Computed values

Compound & Space group & System & Theory & Remark & Result \\
\hline
the aqueous cleavage of the Al-N bond of Al(OH)2(H2O)-NHAl(OH)2(H2O) (a cluster model of AlN) by water (helped by NH3) & - & 3 further explicit waters, etchant at 1 mol/L, hydrolysis & r2SCAN-D4/SMD//B3LYP-D4 & this method missed its lab check; the change with temperature is unreliable; the metal has fewer neighbors than in many solids, so may react far more easily than its film; the metal may hold too few waters; ωB97M-V's barriers on metals are below measured ones; forms with a further bridge, which can be much lower, were left out & log10 of the reaction rate per bond in 1/s from the Eyring equation at 80 °C with 1 M etchant 6.4 \\
hexagonal La2O3 & P-3m1 & F on O's site next to a vacancy of O, charge -2, spin 3/2, on the O site with 6 La at a mean 2.73 Å and the O site with 4 La at a mean 2.39 Å, about Cs symmetry, nucleus: La with 6 O at 2.41 to 2.86 Å, 3.69 Å from the atom with the most spin & r2SCAN on HSE06 geometries & hardly checked against measurements for such a metal; the ground state is unsure; the orbital term is left out, and may be large; the isotropic part lacks core polarization & ¹³⁹La isotropic hyperfine coupling constant -19.8 MHz; anisotropic HF constant b of ¹³⁹La (defined by A∥ = a + 2b) 1.14 MHz \\
polar orthorhombic Hf$_{0.5}$Zr$_{0.5}$O$_2$ (space group Pca2_1) with 6.25% of the cations replaced by Y and 3.12% of the anions replaced by H & - & 0 GPa, one Hf$_{15}$Zr$_{15}$Y$_2$O$_{62}$H$_2$ quasirandom supercell, spatially uniform +P to −P switching, tetragonal pathway & r2SCAN & the same calculation in r2SCAN+rVV10 missed its lab check; real films switch at far lower fields & intrinsic coercive field for forward switching, from the steepest slope of the energy path 11.6 MV/cm; intrinsic E$_c$ from the steepest slope of the path (backward) 10.2 MV/cm \\
hydroxylated m-ZrO$_2$($\bar{1}$11) (4.5 bridging OH nm⁻²) & - & reaction O-H* + AlMe2(OiPr) → O-AlMe(OiPr)* + CH4 (first ligand exchange), computational cell spanning 1.33 nm^2 & r2SCAN+rVV10 & - & ZPE correction to the activation energy relative to the adsorbed state -0.12 eV; ΔZPE‡ relative to the separated reactants -0.07 eV; ZPE(separated products) − ZPE(separated reactants) 0.00 eV \\
θ-Al2O3 & C2/m & Ga on Al's site next to Hf on Al's site, charge 0, spin 1/2, on the Al site with 4 O at a mean 1.77 Å and the Al site with 6 O at a mean 1.93 Å, about C1 symmetry, nucleus: Hf with 6 O at 2.02 to 2.25 Å, part of the defect and with the most spin & HSE06 & this charge is never the stable one & net spin within the atom's Voronoi cell 0.325 electrons; s-projected spin magnetization within the atom's PAW sphere 0.007 electrons; p contribution to the site's PAW-sphere spin magnetisation 0.006 electrons; N$_d$↑ − N$_d$↓ in the atom's PAW sphere 0.239 electrons \\
dried amorphous SiO2, with strained, exposed Si and 1.4 free OH per nm² & - & N atom (bonded to 2 C and Zr, and to Si of the surface; one of 2 alike) of intact adsorbed ZrCp(NMe2)3, coverage 0.69 per nm² & HSE06 ΔSCF on r2SCAN+rVV10 geometries & its lab check passed, but had no case like this; one small patch, and a learned potential made the glass; the surface is metastable, as it has a lower form; partly dissociated, with a bond stretched by over 18%; at best metastable, as a reacted form is lower & N 1s binding energy (referenced to the vacuum level of the adsorbate-free surface, calibrated to one measured line) 405.11 eV \\
aqueous oxidation of the Si-H bond of Si-H on the dimer of a nine-atom cage cut from Si(100) and capped with H (a cluster model of silicon) by peracetic acid with HF & - & 3 additional explicit waters, 1 M preassociated etchant, alternative (not the lowest) path, multistep oxidation & r2SCAN-D4/SMD//B3LYP-D4 & this method missed its lab check & largest free energy barrier at 25 °C measured from the reactants or any preceding minimum 105.9 kJ/mol \\
clean (10$\bar{1}$0)-oriented GaN surface & - & reaction NH3(g) → NH2* + H* (dissociative adsorption; NH2 goes to the Sc atom and H to the N atom) at two bonded surface atoms (bare Sc and bare N), 1.32 nm² simulation cell & transition-state theory on rev-vdW-DF2//r2SCAN+rVV10 & r2SCAN+rVV10 missed its lab check on barriers & log10 of the rate constant in s⁻¹ from the adsorbed state at 700 °C 9.9; log10 of the rate constant in s⁻¹ from the adsorbed state at 900 °C 10.4; log10 of the rate constant in s⁻¹ from the adsorbed state at 1100 °C 10.9 \\
bare p(2x2) Si(100) slab with buckled Si–Si dimers & - & band of the Si-Cl stretch of Cl bonded to Si (one mode per cell) at the reacting site before the step HfCl3* → HfCl2* + Cl* (earlier: HfCl4 dissociates at its bond to Cl), slab model with a cell area of 1.2 nm² & PBEsol & not checked against measurements & absolute IR intensity A per cell (E-field perpendicular to the surface) 16 km/mol \\
amorphous In-Ga oxide (In:Ga = 1:1) & - & O atom (bonded to 1 In and 2 Ga; 1.92 Å from the defect) at an O vacancy holding two H (charge +2; as one H on metal and a hydroxyl; the missing O was bonded to 2 In and 2 Ga; nearest metals Ga at 2.0 Å, In at 2.3 Å, Ga at 2.3 Å, In at 3.0 Å and In at 3.3 Å) & LAK on r2SCAN geometries & such values missed their lab check; a learned potential made the glass & C_Q(¹⁷O) 3.64 MHz \\
ZnTe & F-43m & Al on Zn's site next to P on Te's site, charge 0, C3v symmetry, local vibrational mode: the 5th highest of 6 found about its light atoms, mostly of atoms other than the defect's P and Al, in a phonon gap & r2SCAN & the defect has a further local mode, which wasn't calculated; further local modes may be missing & normalized kinetic energy distribution (KED) weight of the Te atom contributing 4th most to the mode out of 4 nearby 0.02 \\
hydroxylated monoclinic HfO2(001), with 7.6 bridging OH per nm² & - & O atom (bonded to C, and to Hf of the surface) of intact adsorbed acetylacetone (enol), coverage 0.95 per nm² & r2SCAN+rVV10 & at best metastable, as a reacted form is lower & d(O–C) 1.27 Å; O–Hf bond length to the surface 2.29 Å; height relative to the topmost heavy atom of the surface before adsorption 0.9 Å \\
cubic yttrium(III) oxide & - & Y-site Ti, global-minimum configuration found for each charge state & HSE06 & not checked against measurements & change in charged-state formation energy at E$_F$ = VBM, q = +1, hydrostatic ΔV/V = -1.5% -216 meV; change in charged-state formation energy at E$_F$ = VBM, q = +1, hydrostatic ΔV/V = +1.5% 206 meV; change in defect formation energy at -2% biaxial strain in the (001) plane, most favorable orientation, charge state +1, Fermi level at the VBM -259 meV; change in defect formation energy at +2% biaxial strain in the (001) plane, most favorable orientation, charge state +1, Fermi level at the VBM 338 meV; change in defect formation energy at -1% strain under uniaxial stress along [110] for charge state +1, most favorable orientation, Fermi level at the VBM -69 meV; change in defect formation energy at +1% strain under uniaxial stress along [110] for charge state +1, most favorable orientation, Fermi level at the VBM 49 meV \\
Al(N(CH$_3$)$_2$)3F adsorbed on the Al/Ru-terminated RuAl(110) surface & - & - & rev-vdW-DF2 & - & intramolecular Al–F bond length of the adsorbed species 1.70 Å \\
near-interfacial V_Ge center in a GeO$_2$-on-Ge(001) stack & - & 0.1 Å deep in the a-GeO$_2$ layer measured from interface 2, bonded to 1 Ge and 3 O & HSE06 & one site in one model; a metastable level; the defect moves or rebonds away from this site; this method missed its lab check & energy of the -1/-2 charge transition level above the valence-band maximum of germanium 0.42 eV; trap level depth E$_c$ − E$_t$ for the -1/-2 transition, relative to E$_c$ of germanium 0.24 eV; thermodynamic transition level ε(-1/-2) relative to the valence band maximum of amorphous GeO$_2$ 3.59 eV; depth of the (-1/-2) defect level below the conduction band edge of amorphous GeO$_2$ 1.59 eV \\
rutile stannic oxide & P4$_2$/mnm, tetragonal & Sn-site Al next to Sn-site Zn, charge -2, spin 1/2, about Cs symmetry, nucleus: Sn with 6 O at 1.99 to 2.12 Å, 3.67 Å from the atom with the most spin & HSE06 & the isotropic part lacks core polarization & ¹¹⁹Sn isotropic hyperfine parameter 12.1 MHz; axial component b of the tin-119 hyperfine tensor (A∥ = A$_{iso}$ + 2b) -0.46 MHz \\
aqueous Si-O scission with HF as the etching species (SiF$_3$-OSiH$_3$ cluster for SiO$_2$) & - & no further explicit solvent waters, etchant at 1 M, associative pathway & B3LYP-D4/C-PCM & this method missed its lab check & free energy rise between the two structures that determine the ωB97M-V barrier (25 °C) 111.4 kJ/mol \\
MgO & Fm-3m & Sc on Mg's site next to Sc on Mg's site, charge 0, spin 1, about D2h symmetry, nucleus: Sc with 6 O at 2.17 to 2.25 Å, part of the defect and with the most spin, mean of 2 alike & DD-PBE0 on HSE06 geometries & transition-metal guests' couplings missed their lab check; the orbital term is left out, and may be large & Fermi contact hyperfine coupling of ⁴⁵Sc -7.80 MHz; (A$_∥$ − a$_{iso}$)/2 for the ⁴⁵Sc nucleus 11.8 MHz \\
amorphous In-Zn oxide (In:Zn = 1:3) & - & Zn atom (bonded to 3 O at 1.86 to 1.98 Å), defect-free, quenched sample 7 & HSE06 on r2SCAN geometries & such values missed their lab check; a learned potential made the glass & C_Q (e²qQ/h) of ⁶⁷Zn 45.6 MHz \\
BaTiO$_3$-based perovskite alloy with 1 La on the Ba sublattice and 1 Sc on the Ti sublattice per 8 formula units & - & single quasirandom supercell, fully relaxed at zero pressure, R3m phase, pseudocubic lattice parameters a ≤ b ≤ c & PBEsol & not checked against measurements; the cell is polar, so this may be a frozen ferroelectric's response; includes local shifts around the defects & formal-charge ionic polarization 21.4 μC/cm² \\
the reaction Ni(CH2CHCH2)2* → Ni(CH2CHCH2)(CH2CCH2)* + H* on Ni-terminated δ-Ni2Si(100) (axes b < a < c) precovered with 8.6 SiCl per nm² & - & 1.05 nm² cell & optB88-vdW//rev-vdW-DF2 & the same calculation in rev-vdW-DF2 missed its lab check on clean surfaces' barriers; the layer has a lower arrangement that the search missed; the surface itself rearranges; the layer rearranges into a higher form than its reference, and a lower one may exist; the barrier may be too low, as DFT didn't follow the whole path; the clean surface was searched harder than the layer; it binds differently on the clean surface & transition-state destabilization relative to the clean surface, both energies referenced to the gas (positive = less stable) 5.90 eV \\
SiH$_3$N(C(CH$_3$)(NCH$_3$))(CH$_3$)* → Me-amd* + SiH$_3$* on the Co(0001) surface & - & Me-amd: N,N'-dimethylacetamidinate & harmonic transition-state theory on rev-vdW-DF2 & this method missed its lab check on barriers; it probably has a faster way to split; only an estimate, as no saddle converged; a reactant or product has no intact minimum & 300 °C reverse rate constant per site at unit coverages, log10(k/s⁻¹) -7.8 \\
SiH(CH$_3$)$_3$* dissociation into SiH(CH$_3$)$_2$* and CH$_3$* on I-precovered Mo(110) (5.3 I/nm²) & - & periodic surface cell of 1.12 square nanometres & harmonic transition-state theory on RPBE//rev-vdW-DF2 & the barrier may be too high, as the path starts above the reactants' lowest state; the layer rearranges into a higher form than its reference, and a lower one may exist; only an estimate, as no saddle converged; may be too fast, as any rise to the separated fragments isn't counted; the reactant is unbound in this method, so this means little & decadic logarithm of the forward rate coefficient in s⁻¹ at 200 °C -16.1; decadic logarithm of the forward rate coefficient in s⁻¹ at 300 °C -11.7; decadic logarithm of the forward rate coefficient in s⁻¹ at 400 °C -8.5 \\
amorphous mixed oxide of indium, gallium and zinc in the atomic proportions 5:1:6 & - & In atom (with a share of the trapped electrons; neighbours O at 2.06, 2.13, 2.25 and 2.27 Å; nearest metal Zn at 3.18 Å; 1.96 Å from the defect) at an O vacancy with one H 3.2 Å away (charge -1; as H on metal; the missing O was bonded to 1 In, 1 Ga and 1 Zn; the metals nearest to the vacant site are In at 1.7 Å, In at 2.0 Å, In at 2.3 Å, Zn at 2.3 Å and Zn at 3.7 Å) & LAK ΔSCF on r2SCAN geometries & not checked against measurements; a learned potential made the glass; the structure isn't a minimum in HSE06; metals trap two of the electrons, and in HSE06 such forms are almost never as stable as charge +1; without the cell's charged background, about 0.2 eV higher per unit of positive charge & core-electron binding energy shift ΔCEBE of In 3d from the In mean in the defect-free film -0.40 eV \\
HZO & Cmmm, orthorhombic & Zr-site Cr & HSE06 & less sure for a partly filled d or f shell; the host's gap may be too narrow; this method missed its lab check & (+/0) thermodynamic transition level above the valence band edge 0.66 eV; donor ionization energy (+/0) 4.69 eV; acceptor ionization energy (0/-) 1.24 eV; (0/-) thermodynamic transition level below the conduction band edge 4.11 eV; (-/2-) thermodynamic transition level above the valence band edge 4.58 eV; (-/2-) thermodynamic transition level below the conduction band edge 0.78 eV \\
wurtzite ZnO & P63mc & Ru on Zn's site, charge 0, spin 2, about Cs symmetry, nucleus: O with 4 Zn at 1.96 to 1.98 Å, 5.0 Å from the atom with the most spin, mean of 4 alike & PBEsol on HSE06 geometries & - & a$_{iso}$(¹⁷O) -0.64 MHz; axial component of the ¹⁷O hyperfine tensor, (A∥ − A$_{iso}$)/2 -0.20 MHz; net spin within the atom's Voronoi cell 0.004 electrons \\
cleavage of the Ti–O bond by aqueous OH⁻ in the Ti(OH)$_3$-OTi(OH)$_3$ cluster model of TiO$_2$ & - & no further explicit waters, etchant at 1 mol/L, hydrolysis & r2SCAN-D4/SMD//B3LYP-D4 & this method missed its lab check; the metal has fewer neighbors than in many solids, so may react far more easily than its film; the metal may hold too few waters; with so few waters the barrier may be far off; ωB97M-V's barriers on metals are below measured ones; forms with a further bridge, which can be much lower, were left out & largest free energy barrier at 25 °C measured from the reactants or any preceding minimum 35.5 kJ/mol; log10 of the reaction rate per bond in 1/s from the Eyring equation at 25 °C with 1 M etchant 6.6 \\
freestanding (100)-oriented ZrO$_2$ thin film 6 cation layers thick, cut from the ferroelectric orthorhombic Pca2_1 phase & - & P ∥ c, bare 1×2 surface cell (51 Å²), 1 Si_Zr in the middle of the film & r2SCAN+rVV10 & not checked against measurements; includes the doped film's leaving its phase & dopant-induced mean bond-vector change of cation layer 1 (counted from each surface and averaged over both faces) 0.22 Å; dopant-induced mean bond-vector change of cation layer 2 (counted from each surface and averaged over both faces) 0.38 Å; dopant-induced mean bond-vector change of cation layer 3 (counted from each surface and averaged over both faces) 0.43 Å \\
amorphous In-Ga-Zn oxide (In:Ga:Zn = 3:1:1) & - & In atom (bonded to 6 O; 3.88 Å from the defect) at an O vacancy with one H 3.9 Å away (charge +1; as H on metal; the missing O was bonded to 1 In and 3 Zn; the metals nearest to the vacant site are Zn at 2.0 Å, Zn at 2.1 Å, Zn at 2.4 Å, In at 2.5 Å and In at 3.0 Å) & LAK on r2SCAN geometries & such values missed their lab check, which had only other elements; a learned potential made the glass; the sign means little, as η is near 1 & ¹¹⁵In NQCC (C_Q) -179 MHz \\
non-crystalline In$_2$O$_3$ & - & In atom (bonded to 5 O and 1 H; to 6 O without the defect; 2.00 Å from the defect) at an O vacancy holding two H (charge +2; as one H on metal and a hydroxyl; the missing O was bonded to 4 In; nearest metals In at 2.1 Å, In at 2.1 Å, In at 2.4 Å, In at 2.6 Å and In at 3.5 Å) & HSE06 on r2SCAN geometries & such values missed their lab check, which had only other elements; a learned potential made the glass & ¹¹⁵In NQCC (C_Q) -240 MHz \\
titanium mononitride & Fm$\bar{3}$m, cubic & (100) cleavage through a layer of substitutional W on Ti sites, W coverage 2.79 nm⁻², i.e. 1 per 4 surface primitive cells, neutral supercell, 2.12 Å interplanar spacing at the cut, both fracture faces terminated by Ti and N & r2SCAN & not checked against measurements & change in relaxed work of separation per W atom (bulk-to-surface segregation energy, negative if embrittling) -0.15 eV; relative change in relaxed W$_{sep}$ vs. the pure crystal -2.2 %; energy per unit cross-sectional area to cleave into two relaxed surfaces 2.89 J/m2 \\
pair of neutral La and Re atoms in vacuum & - & minimum-energy electronic state among those found & scalar-relativistic r2SCAN & - & energy separation of the two lowest-lying electronic configurations found at an internuclear distance of 1.8 Å 0.14 eV; energy separation of the two lowest-lying electronic configurations found at an internuclear distance of 2 Å 0.52 eV; energy separation of the two lowest-lying electronic configurations found at an internuclear distance of 2.2 Å 0.34 eV \\